Calculations on Cl$_6$MgZn$_2$ (No. 162) with r²SCAN+rVV10 yield a ρ of 3.18 g/cm^3, a decomposition energy (negative if stable) of 14 meV atom⁻¹ and a cohesive energy E$_c$ of 3.13 eV per atom.

With DFT-r2SCAN, we obtain for Pd18P23S13 (P1) a B$_0$ of 65 GPa.

Calculations on the (10-12) surface plane of Br$_{36}$HfMg$_6$Pd$_5$ (No. 150) with DFT-r2SCAN yield a surface energy γ of 0.21 J m⁻².

With DFT-r2SCAN, we obtain for Ba4Y3F17 (R-3) a shear modulus G of 36 GPa and a tensile modulus of 94 GPa.

With r²SCAN+rVV10, we obtain for the (10-2) surface plane of F$_4$N$_2$O$_5$S$_2$ (No. 1) a surface energy γ of 0.11 J m⁻².

With DFT-r2SCAN, we obtain for C$_2$TaTi (No. 123) an atomic volume of 10.7 A^3/atom.

Calculations on 4H-Si with DFT-r2SCAN yield a ρ of 2.31 g/cm^3, a decomposition energy (negative if stable) of 4 meV atom⁻¹ and a cohesive energy E$_c$ of 4.66 eV per atom. Experiment gives Si (Fd-3m) a density of 2.33 g/cm³ (bulk) and a cohesive energy of 450 kJ/mol (heat of vaporisation).

With r²SCANh, we obtain for Ag3AsS4 (Pmn21) a heat of formation of -0.18 eV per atom.

Calculations on CNbTa (No. 156) with DFT-PBEsol yield a heat of formation of -0.60 eV per atom.

With DFT-HSE06, we obtain for AlGe$_2$LiP$_4$ (No. 82) a theoretical bandgap of 2.00 eV.

Calculations on Po$_3$Y$_2$ (No. 166) with DFT-r2SCAN yield a total magnetic moment per atom of 0.00 μB per atom.

Calculations on CdHgO$_2$ (No. 91) with derived from HSE06, and from the study of doping limits (r²SCAN, against HSE06's band edges) yield an energy span from the hole-doping limit to the electron-doping limit of 2.13 eV.

With DFT-r2SCAN, we obtain for the (101) surface of ZnIr2S4 (C2/m) (remark: perhaps lowered by a distortion) a surface energy γ of 0.45 J m⁻².

With DFT-r2SCAN, we obtain for Ce$_4$Co$_3$FeSi$_4$ (No. 111) a heat of formation of -0.60 eV per atom.

With r²SCAN+rVV10, we obtain for CdLaSe$_4$Y (No. 74) a heat of formation of -1.76 eV per atom.

Calculations on chalcopyrite CuFeS$_2$ with r²SCANh yield a total magnetic moment per atom of 0.00 μB per atom.

Calculations on BGe$_2$Ir$_5$ (No. 140) with DFT-r2SCAN yield a heat of formation of 0.14 eV per atom.

With DFT-r2SCAN, we obtain for As$_2$K$_3$Sc (No. 72) a ρ of 2.54 g/cm^3, a decomposition energy (negative if stable) of -45 meV atom⁻¹ and a cohesive energy E$_c$ of 2.94 eV per atom.

With DFT-r2SCAN, we obtain for B$_6$Mg$_4$O$_{14}$ (No. 42) a total magnetic moment per atom of 0.00 μB per atom.

With r²SCAN+rVV10, we obtain for CCl$_2$Sc$_2$ (No. 166) a sliding barrier ΔE$_{slide}$ of 1.03 meV Å⁻² and a barrier height for layer gliding (at the higher-barrier gap where there are two) of 1.03 meV Å⁻².

With r²SCAN+rVV10, we obtain for Al$_2$MgSe$_4$ (No. 82) a heat of formation of -1.15 eV per atom.

Calculations on the (20-3) surface plane of Ir$_7$Ni$_2$Rh$_2$W$_5$ (No. 6) (ISPIN = 1) with DFT-r2SCAN yield a surface energy γ of 3.05 J m⁻².

With DFT-r2SCAN, we obtain for the (110) surface plane of AlCo$_2$Hf (No. 225) a vacuum work function of 4.32 eV.

Calculations on S$_2$Sn (No. 166) with HSE06+D3 yield a heat of formation of -0.52 eV per atom. As measured, S2Sn (P-3m1) has a formation enthalpy of -40 kcal/mol (298 K).

Calculations on AlO$_3$Sc perovskite (No. 62) with DFT-r2SCAN yield a ρ of 4.29 g/cm^3, a decomposition energy (negative if stable) of 15 meV atom⁻¹ and a cohesive energy E$_c$ of 6.80 eV per atom. Experiment gives AlO3Sc (Pnma) a density of 4.28 g/cm³ (perovskite).

With r²SCAN+rVV10, we obtain for Sb$_5$Sc$_4$Zn (No. 87) a total magnetic moment per atom of 0.00 μB per atom.

With DFT-r2SCAN, we obtain for C$_7$Ta$_8$ (No. 164) an atomic volume of 11.7 A^3/atom.

With DFT-r2SCAN, we obtain for the (11-20) surface plane of V$_2$W (No. 164) a surface energy γ of 2.92 J m⁻².

With r²SCAN+rVV10, we obtain for Cu$_9$Ga$_2$IrNiPt$_3$ (No. 6) a B$_0$ of 201 GPa.

With DFT-r2SCAN, we obtain for the (221) surface plane of AlCuLiSc (No. 216) a surface energy γ of 1.45 J m⁻².

Calculations on FeSi6P4 (P1) with DFT-r2SCAN yield a ρ of 3.16 g/cm^3, a decomposition energy (negative if stable) of 115 meV atom⁻¹ and a cohesive energy E$_c$ of 4.30 eV per atom.

With learned potential, on a structure that it relaxed and DFT didn't, we obtain for the (221) surface plane of Cu3Au-type Ag$_3$Au (slab: large) a MLIP adsorption energy of O (MLIP-relaxed structure, no DFT relaxation) of 2.26 eV, an OH adsorption energy E$_{ads}$ by machine-learned force field (MLFF-optimised geometry, not re-optimised with DFT) of 0.40 eV and a MLIP-predicted ΔE_O* − ΔE_OH* on a structure relaxed with the MLIP only of 1.86 eV.